Computed values

RPBE ΔSCF on r2SCAN+rVV10 geometries run on clean (111) surface of copper, surface Cu atom (bonded to 9 Cu, and to C of the adsorbate; 0.1 Å above the adsorbate-free surface's top heavy atom; one of 3 alike) beside the adsorbed product of the step Me* → CH2* + H* (earlier: Me is adsorbed alone), adsorbed at an areal density of 1.14/nm² (remark: the product may have lower forms) finished: Cu 2p3/2 binding energy (referenced to the Fermi level, calibrated to one measured line) = 932.73 eV, Cu 2p3/2 binding energy shift relative to the substrate peak = -0.08 eV